Calculated properties

| formula | space group | system | method | remark | result |
|---|---|---|---|---|---|
| gas-phase reaction BHCl2 → BCl2 + H | - | - | CCSD(T)//PBE0-D3(BJ) | not checked against measurements | reaction enthalpy at 298 K 437.8 kJ/mol |
| bare NiAl(110) | - | Br atom (in Br3Si; bonded to Si, and to Al of the surface) of reacted SiBr4 (split into Br3Si (on Al and Ni) and Br (on Al and Ni)), coverage 1.08 per nm² | PBEsol ΔSCF on r²SCAN+rVV10 geometries | not checked against measurements; other products may be lower | Br 3d5/2 binding energy plus the adsorbate-free surface's work function minus the 3d5/2 binding energy of Br bonded to Si in gaseous SiBr$_4$ -2.38 eV |
| La/W co-substituted Pca2₁ Hf$_{0.5}$Zr$_{0.5}$O$_2$ (La on 12.5% of cation sites, W on 6.25% of cation sites) | - | stress-free, one quasi-random Hf13Zr13La4W2O64 cell | DFT (r2SCAN) | not checked against measurements | B$_H$ 140 GPa; polycrystalline shear modulus in the Hill approximation 73 GPa |
| gas-phase dissociative electron attachment e⁻ + ZrCl2(NMe2) → ZrCl(NMe2) + Cl⁻ | - | - | r²SCAN-D4//ωB97X-D3(BJ) | not checked against measurements; a ground state's spin is unsure | thermochemical threshold at 0 K 1.85 eV |
| CH$_3$ adlayer on the Ni-terminated δ-Ni$_2$Si(100) surface (lattice parameters b < a < c) | - | 1.05 nm² cell | RPBE//rev-vdW-DF2 | not checked against measurements; the surface itself rearranges; at best metastable in rev-vdW-DF2; may be far too high, as forms that rebuild the surface were set aside | ΔE$_{ads}$ per adsorbate (mean, 12.4 nm^-2, negative = exothermic) -0.62 eV |
| gas-phase reaction SbH2(iBu) → SbH + isobutane | - | - | transition-state theory on r²SCAN-D4//PBE0-D3(BJ) | not checked against measurements; the products need a change of spin | log10 of the first-order rate coefficient at the high-pressure limit, in s⁻¹, at 200 °C -5.6; log10 of the first-order rate coefficient at the high-pressure limit, in s⁻¹, at 300 °C -2.3; log10 of the first-order rate coefficient at the high-pressure limit, in s⁻¹, at 400 °C 0.0 |
| aqueous oxidation of the Si-H bond of Si(OSiH3)2(SiH3)-H (a cluster model of silicon's native oxide) by peracetic acid | - | 3 further explicit waters, etchant at 1 mol/L, multistep oxidation | r²SCAN-D4/SMD//B3LYP-D4 | this method missed its lab check; the change with temperature is unreliable | per-bond log10 TST rate (rate in s⁻¹) for 1 M etchant at T = 80 °C 2.8 |
| GaMe3 adsorbed on a free monolayer of h-BN | - | coverage 0.74 per nm², intact | HSE06-D3//r²SCAN+rVV10 | not checked against measurements | E$_{ad}$ (negative values indicate attraction to the surface) -0.53 eV |
| the gas-phase dissociative electron attachment e⁻ + CH2FCF3 → CF3CHF + H⁻ | - | parent molecule: 1,1,1,2-tetrafluoroethane | PBE0-D3(BJ)//ωB97X-D3(BJ) | not checked against measurements | thermochemical threshold at 0 K 3.55 eV |
| all-amorphous Al$_2$O$_3$-on-InGaZnO$_4$ stack | - | O atom (bonded to 1 Ga at 1.89 Å, 2 Zn at 2.05 to 2.06 Å and 1 In at 2.29 Å; 2.5 Å from the defect's centre; 5.7 Å into the amorphous InGaZnO4 from the interface) at an O vacancy (charge 0; 6.4 Å into the amorphous InGaZnO4 from the interface) in a stack | HSE06 ΔSCF | atoms' shifts narrowly missed their lab check; one small model of the interface | O 1s CLS vs. the same atom with the defect absent 0.22 eV |
| reaction SiClF$_3$(a) → SiF$_3$(a) + Cl(a) on RhSi(011) in the MnP structure with Si termination (axes b < a < c) | - | - | harmonic transition-state theory on optB88-vdW//rev-vdW-DF2 | the same calculation in rev-vdW-DF2 missed its lab check on barriers | log10 of the rate constant of the forward reaction in s⁻¹ at 200 °C 4.5; log10 of the rate constant of the forward reaction in s⁻¹ at 300 °C 5.8; log10 of the rate constant of the forward reaction in s⁻¹ at 400 °C 6.8; lg(k$_{rev}$/s⁻¹) at 300 °C, site-normalised, unit coverages -4.3; log₁₀ of the surface reaction probability per collision from the gas phase at 300 °C -6.7 |
| Ru(0001)-supported Pt2 cluster | - | lowest flat-lying form | r²SCAN+rVV10 | - | r$_{min}$(Pt-Pt) within the cluster 2.67 Å; minimum distance to surface Ru atoms 2.52 Å; net Bader charge of the cluster -0.70 e; μ$_{spin}$(cluster), Hirshfeld 0.0 μB; cluster adhesion energy referenced to the unrelaxed gas-phase cluster in its supported shape (positive means bound) 8.61 eV |
| a-InZnO (In:Zn = 1:3) | - | Zn atom (bonded to 4 O at 1.97 to 2.06 Å), defect-free, quenched sample 4 | LAK on r²SCAN geometries | such values missed their lab check; a learned potential made the glass | ⁶⁷Zn quadrupolar coupling constant C_Q 36.4 MHz |
| bare GaN(10-10) | - | etch step CH3F(g) → CH3 (on 1 N) + F (on 1 Ga) (CH3F breaking its C-F bond), 0.99 nm² cell | r²SCAN+rVV10 | charges from the smooth valence density | sum of the Bader charges of the atoms from the gas phase at the TS -0.21 e; total Bader charge of the gas-derived atoms in the adsorbed product state -0.39 e |
| titanium nitride | #225 | - | PBEsol on rescaled r²SCAN geometries | not checked against measurements | bulk ballistic conductance per unit area along [1$\bar{1}$0] at 300 K 1.27 ×10¹⁵ S/m² |
| amorphous Al2O3 with 7.2 OH per nm² | - | reaction O-H* + AlMe3 → O-AlMe2* + CH4 (AlMe3 = trimethylaluminium) at a full inhibitor layer of (dimethylamino)trimethylsilane (bound by SiMe3(NMe2) + H* → SiC3H9* + C2H7N; 2.7 per nm²), 1.11 nm² cell, gas at 10 Pa | transition-state theory on HSE06-D3(BJ)//r²SCAN+rVV10 | not checked against measurements; one patch of a glass that a learned potential made; the slab has a lower form; with estimated vibrations | Arrhenius activation energy of the reaction from the adsorbed state at 250 °C 0.56 eV; log10 of the first-order rate constant for reaction of the adsorbed species, in s⁻¹, at 250 °C 7.7; log10 of the reverse rate constant in s⁻¹ at 250 °C -8.6; Arrhenius-form activation energy for release of the gaseous product from the surface at 250 °C 0.05 eV; log10 of the desorption rate constant of the gaseous product in s⁻¹ at 250 °C 12.6; base-10 logarithm of the reactive sticking coefficient, 250 °C -4.0 |